Q: What does r2SCAN give for K3HfZr2Te6 (space group Cm)?
A: The formation energy is -1.1 eV atom⁻¹.

Task: estimate the r2SCAN result for cubic CoSnSi (space group F-43m, #216).
Answer: formation energy 0.0 eV atom⁻¹

Q: What does HSE06 give for orthorhombic Mo3Al5 (space group Fmm2, #42)?
A: The formation energy is -0.2 eV atom⁻¹.

Task: estimate the r2SCAN result for orthorhombic PbCd2Te3 (space group Imm2, #44).
Answer: formation energy -0.4 eV atom⁻¹

Q: What does PET-OMat-S (machine-learned potential) give for tetragonal LaHf2Ni (space group P4/mmm, #123)?
A: The formation energy is 0.0 eV atom⁻¹.

Task: estimate the AM05 result for ScInCdSe3 (space group Cmcm).
Answer: formation energy -0.9 eV atom⁻¹

Task: estimate the PBEsol result for Ba2IrNiO6 (space group Fm-3m) (remark: doubtful).
Answer: formation energy -1.7 eV atom⁻¹

Task: estimate the OFR2 result for orthorhombic PtSiGe (space group Pmn21, #31).
Answer: formation energy -0.4 eV atom⁻¹